{"compound": "Ni7 Pd3 (1 0 0)", "space_group": "C2/m, #12", "system": "film thickness 12.7 Å", "method": "HSE03", "work function φ [eV]": 4.16}
{"compound": "MgGa2", "space_group": "P63/mmc", "system": "(0001) surface, 10.2 Å film", "method": "optB88-vdW", "remark": "doubtful: it includes the strain energy of another functional's geometry", "surface energy γ [J m⁻²]": 1.08}
{"compound": "MgPd4Sb", "space_group": "C2/m", "system": "neutral Mg vacancy, 36-atom cell", "method": "BEEF-vdW", "density of states within about 0.4 eV of the Fermi energy [states/eV per atom]": 0.406}
{"compound": "Co3 Mn2 Ta1 (0 1 0)", "space_group": "Cmmm, #65", "system": "film thickness 6.2 Å", "method": "PBEsol+SOC", "calculated bandgap energy [eV]": 0.00}
{"compound": "ordered PtS1.5Se0.5", "space_group": "C2/m, #12", "system": "sheet, 2-layer", "method": "HSE06+D3", "remark": "doubtful: two programs disagree under rev-vdW-DF2", "calculated lowest direct bandgap [eV]": 2.266}
{"compound": "L12 NbRh3 (1 1 1)", "system": "film thickness 6.7 Å", "method": "GGA-PBEsol", "density of states within about 0.2 eV of the Fermi energy [states/eV per atom]": 1.034}
{"compound": "Sc8Al8SO23", "space_group": "P1", "method": "r2SCAN meta-GGA", "calculated maximum gap around the Fermi energy [eV]": 4.485, "calculated E_gap (HOMO-LUMO) [eV]": 4.485}
{"compound": "VCo3Ga2", "space_group": "P4/mmm", "system": "(101) surface, 10.4 Å film", "method": "r2SCAN meta-GGA", "surface energy γ [J m⁻²]": 2.38}
{"compound": "Bi2 In2 Pd4 Sb1 Sn1", "space_group": "Cm, #8", "method": "DFT-LDA", "remark": "doubtful: it includes the strain energy of another functional's geometry", "mixing energy relative to InPd2SnBi and InPd2SbBi in the C2/m structure [meV atom⁻¹]": -0.168}
{"compound": "Au2 Mg1 Mn1 (1 1 0)", "space_group": "Fm-3m, #225", "system": "film thickness 4.5 Å", "method": "r2SCAN meta-GGA", "remark": "doubtful: the result may have an error that comes from the set-up or the analysis", "largest local magnetic moment (spin contribution) [μB]": 4.411}
{"compound": "Al4 Mg2 O11 S1 Ti2", "space_group": "P1, #1", "system": "middle pair", "method": "r2SCAN+rVV10", "remark": "doubtful: the cells may differ in a second way, such as a distortion that only some of them made, so their differences needn't come from the stated change", "pair binding energy (negative = bound) [eV]": -0.007}
{"compound": "Ge2 Hg1 S2", "space_group": "R-3m, #166", "method": "SCAN+rVV10", "remark": "doubtful: it includes the strain energy of another functional's geometry", "heat of formation [eV per atom]": -0.22}
{"compound": "ordered Ta5Ge2.5Si0.5", "space_group": "F222, #22", "system": "W replacing Ta (4-fold site), site fraction 1/20", "method": "r2SCAN+D3(BJ)", "ΔE_sub [eV]": 0.98}
{"compound": "LaPd6Bi", "space_group": "P4/mmm", "system": "Si substituting for Bi, 1 in 4", "method": "r2SCAN meta-GGA", "density of states within about 0.4 eV of the Fermi energy [states/eV per atom]": 0.339}
{"compound": "Pb3Sn3S2Se4", "space_group": "P-3m1", "system": "(10-10) surface, 10.9 Å film", "method": "HSE06 hybrid DFT", "IP [eV]": 4.82}
{"compound": "SrO2", "space_group": "Cmcm", "system": "Sc substituting for Sr, 1 in 16", "method": "rev-vdW-DF2", "remark": "doubtful: it includes the strain energy of another functional's geometry", "ΔE_sub [eV]": -1.37}
{"compound": "O1 Sc2 Zr1", "space_group": "P63/mmc, #194", "method": "MACE-MPA-0 (machine-learned potential)", "heat of formation [eV per atom]": -1.54}
{"compound": "F1 Na3 Te1", "space_group": "Pm-3m, #221", "system": "I replacing Te, site fraction 1/8", "method": "r2SCAN meta-GGA", "calculated maximum gap around the Fermi energy [eV]": 2.803, "calculated E_gap (HOMO-LUMO) [eV]": 0.000}
{"compound": "Rh2Pt3", "space_group": "I4/mmm", "system": "neutral Pt vacancy (next to 4 Pt and 8 Rh), 45-atom cell, Rh-rich", "method": "MS-PBEl", "remark": "doubtful: it includes the strain energy of another functional's geometry", "defect formation energy [eV]": 1.52}
{"compound": "In1 Pt1 Rh2 (1 0 0)", "space_group": "I4/mmm, #139", "system": "film thickness 6.0 Å", "method": "r2SCAN+SOC", "density of states within about 0.2 eV of the Fermi energy [states/eV per atom]": 1.192}
{"compound": "Fe3 Ru1 Ti4 (1 1 0)", "space_group": "P4/mmm, #123", "system": "film thickness 6.3 Å", "method": "r2SCAN+rVV10", "remark": "doubtful", "work function φ [eV]": 4.68}
{"compound": "ordered In0.125Ga0.375Al0.5P", "space_group": "P1, #1", "system": "Zn replacing Ga (site 2 of 3), site fraction 1/6", "method": "HSE06 hybrid DFT", "calculated maximum gap around the Fermi energy [eV]": 2.010, "calculated E_gap (HOMO-LUMO) [eV]": 0.000}
{"compound": "In2 O1 Y6", "space_group": "Fm-3m, #225", "system": "neutral Y-site vacancy, relative to the pure elements, supercell of 36 atoms", "method": "DFT-LDA", "remark": "doubtful: it includes the strain energy of another functional's geometry", "defect formation energy [eV]": 1.81}
{"compound": "Co1 Ta2", "space_group": "I4/mcm, #140", "system": "Zr replacing Ta, site fraction 1/16", "method": "r2SCAN meta-GGA", "a-axis length [Å]": 6.093, "lattice constant c [Å]": 4.992, "average bond length at the dopant site (15 nearest neighbors) [Å]": 3.002, "change in average atomic volume [%]": 0.977}
{"compound": "Ni2AuInSb", "space_group": "P3m1", "method": "HSE06 hybrid DFT", "calculated bandgap energy [eV]": 0.00}
{"compound": "Fe1 Ni5 Pd1 Pt1", "space_group": "P4/mmm, #123", "method": "PBEsol+DMFT", "largest paramagnetic-state d-shell local moment at long times [μB]": 2.592, "maximum short-time (τ = 0) d-shell moment [μB]": 2.794}
{"compound": "Cu1 Sn2", "system": "(001) film, ca. 12 Å thick, outermost tin exchanged for antimony", "method": "HSE12", "remark": "doubtful", "work function φ [eV]": 4.60}
{"compound": "Ag2 Ga1 Sc4 Zn1 (11-20)", "space_group": "R-3m, #166", "system": "film thickness 11.8 Å", "method": "DFT-LDA", "density of states within about 0.2 eV of the Fermi energy [states/eV per atom]": 1.052}
{"compound": "As1 Ta1 (10-10)", "space_group": "P63/mmc, #194", "system": "film thickness 11.6 Å", "method": "SOGGA", "remark": "doubtful: it includes the strain energy of another functional's geometry", "surface energy γ [J m⁻²]": 1.88}
{"compound": "Ba1 Mg3 (1 1 0)", "space_group": "Fm-3m, #225", "system": "film thickness 11.0 Å", "method": "N12-SX", "calculated bandgap energy [eV]": 0.00}
{"compound": "As2 B1 Ga1 (11-20)", "space_group": "P3m1, #156", "system": "film thickness 7.3 Å", "method": "PBEsol+D3(BJ)", "IP [eV]": 4.89}
{"compound": "As3 Sc4 Se1", "space_group": "Cmmm, #65", "system": "neutral As-site vacancy (site 1 of 2), supercell of 32 atoms", "method": "GGA-PBEsol", "density of states within about 0.4 eV of the Fermi energy [states/eV per atom]": 0.327}